crystal, space group, system, functional, volume [Å³/atom]
FeNiB2, No. 38, +1% biaxial strain parallel to (001), PET-OMat-S (machine-learned potential), 8.0
InAl2P3, No. 44, -, DFT (PBE), 22.6
In4PAs2Sb, Pmm2, -, GFN1-xTB (tight binding), 29.0
Ti3NiSi8, Pm-3m, -, SCAN, 16.4
SnGeBi2Te5, No. 160, -, optB88-vdW, 35.2
BiSb3Se3Te3, No. 160, +0.8% biaxial strain parallel to (001), MACE-MPA-0+D3(BJ) (machine-learned potential), 29.5
RuSbAs, No. 31, +2% biaxial strain parallel to (010), PET-OMat-S (machine-learned potential), 20.0
TiVO4, No. 113, -, DFT (PBEsol), 10.0